Within PBEsol, a vanadium-for-Mo substitution in majindeite (Mg₂Mo₃O₈) (1/6 substitution) (remark: doubtful: the cells may differ in a second way, such as a distortion that only some of them made, so their differences needn't come from the stated change) is found to have a substitution energy of -1.35 eV.

Within BEEF-vdW, a Mo₃Nb₂Ti(1 1 0) slab (P4/mmm) (4.5 Å slab) (remark: doubtful: it includes the strain energy of another functional's geometry) is found to have an E_surf of 2.54 J m-2.